We ran r2SCAN+rVV10 on SrNi3Ge2 (P63/mmc) and found that its enthalpy of formation is -0.46 eV atom⁻¹. We ran GGA-PBE on SrPtS2 (C2/m) and found that its enthalpy of formation is -1.15 eV atom⁻¹. When MnFeO3 (P-1) is calculated with r2SCAN+U, the enthalpy of formation is -1.84 eV atom⁻¹. We ran r²SCAN on Y3Ir2Ge3 (Cmcm) and found that its enthalpy of formation is -1.02 eV atom⁻¹. When SrGa2Sn4 (Cm) is calculated with HSE, the enthalpy of formation is -0.25 eV atom⁻¹. We ran r2SCAN+rVV10 on Ba3Hf3GeS10 (P-1) and found that its enthalpy of formation is -1.90 eV atom⁻¹. When cristobalite-type BAsO4 (I-4) is calculated with r²SCAN, the enthalpy of formation is -1.82 eV atom⁻¹. When GaGeSbTe4 (I-4) is calculated with r2SCAN+rVV10, the enthalpy of formation is -0.09 eV atom⁻¹.